Simulation summary

Within PBEsol, ordered Ta0.875Nb0.125 (space group No. 139) is found to have a B_0 of 204 GPa.

Measurements on HfO2 (phase not stated) find an electron affinity of 2.7 eV. Within WC, the (110) surface plane of HfO2 (space group No. 12) (t_film = 8.9 Å) is found to have an electron affinity of 2.44 eV.

Sr3TaNbO8 (space group No. 160) was studied in HSE06 (remark: doubtful: two programs disagree under PBEsol), where its extinction coefficient at 193 nm equals 0.035.

Within r2SCAN, Zr2N (space group P-3m1) is found to have a cell volume per atom of 16.4 A^3/atom.

Fe10SnPb (space group No. 12) was studied in SOGGA, where its net spin moment equals 1.82 μ_B/atom.

Within optB88-vdW, Mg3HfTi2N6 (space group No. 12) is found to have a calculated E_g^dir of 1.393 eV.

Within r2SCAN+SOC, S substituting for B (site 2 of 2) in beta-MoB2 (space group R-3m) (1 in 16) (remark: doubtful: it includes the strain energy of another functional's geometry) is found to have a substitution energy of 6.04 eV.

A neutral Ti vacancy in Ti2Ta5 (space group I4/mmm) (35-atom cell) was studied in HSE06, where its density of states N(E) averaged over approximately E_F ± 0.4 eV equals 0.930 states/eV per atom.

Within PBEsol+DMFT, Pd8ON15 (space group No. 148) (closely spaced impurity pair) is found to have a largest persistent d-electron local moment in the paramagnet of 0.080 Bohr magnetons and an instantaneous d-shell moment (maximum over sites) of 0.969 Bohr magnetons.

Within PBEsol+U, Rh3Cu (space group C2/m) is found to have a density of states N(E) averaged over approximately E_F ± 0.4 eV of 1.349 states/eV per atom.

Within PBEsol, a neutral vacant Fe site (Va_Fe) (site 4 of 5) in Fe8Pt3Ni (space group No. 47) (48-atom supercell) is found to have a density of states N(E) averaged over approximately E_F ± 0.4 eV of 1.093 states/eV per atom, a spin polarization near E_F of -29.59 %, a cell spin magnetic moment of 88.81 Bohr magnetons and a max. atomic spin moment m_s of 2.764 Bohr magnetons.

Within r2SCAN, Nb4InC2O (space group No. 187) is found to have a length of lattice vector a of 3.185 angstrom and a cell length c of 12.49 angstrom.

The (010) surface of Ba2CaMoO6 (space group C2/m) (5.9 Å film) was studied in PBEsol, where its calculated E_g^dir equals 2.777 eV.

In6P4SbAs (space group C222) was studied in B1WC (remark: doubtful: it includes the strain energy of another functional's geometry), where its In3P2As–In3P2Sb mixing energy (I-4m2 endmembers as reference) equals 2.518 meV per atom.

Within PBEsol, KSbSSe (space group No. 8) is found to have a calculated density of 4.165 g cm⁻³, a mean distance to the closest neighbouring atom of 2.821 angstrom, a length of lattice vector a of 14.27 angstrom, a lattice parameter b of 8.158 angstrom, a cell length c of 8.851 angstrom and a conventional unit cell angle β of 122.7 degrees.

Within PBEsol, the (11-20) surface of SrHOBr (space group P63mc) (8.3 Å film) is found to have an electron affinity of 1.86 eV.

YScIn4N6 (space group No. 12) was studied in r2SCAN, where its electron effective mass equals 0.13 m0.

Fe4Pt3Co (space group P-1) was studied in r2SCAN, where its net spin moment equals 1.93 μ_B/atom.

Within r2SCAN+rVV10, Y2CoAl4Ge2 (space group No. 139) is found to have a density of states N(E) averaged over approximately E_F ± 0.2 eV of 0.223 states/eV per atom.

Within PET-OMAD-S (machine-learned potential), a neutral vacant Sb site (Va_Sb) (site 2 of 3) in Sb3AsTe3 (space group No. 12) (42-atom supercell, referenced to the pure elements) (remark: doubtful: it includes the strain energy of another functional's geometry) is found to have a formation enthalpy of 0.94 eV.

Sr4Li3AgTe4F4 (space group No. 121) was studied in PBEsol, where its SrLiTeF–SrAgTeF mixing energy (P4/nmm endmembers as reference) equals -6.282 meV per atom.

A neutral Zr vacancy (12-fold site) in Zr3Ni2Si4 (space group C2/m) (27-atom cell, from the pure elements) was studied in AM05 (remark: doubtful: it includes the strain energy of another functional's geometry), where its formation enthalpy equals 4.43 eV.

Pd3Nb6S16Br2 (space group No. 8) (closely spaced impurity pair) was studied in optB88-vdW, where its density of states N(E) averaged over approximately E_F ± 0.4 eV equals 0.227 states/eV per atom.

The (11-20) surface plane of Co3Ag (space group No. 187) (t_film = 5.2 Å) was studied in PBEsol, where its workfunction equals 4.47 eV.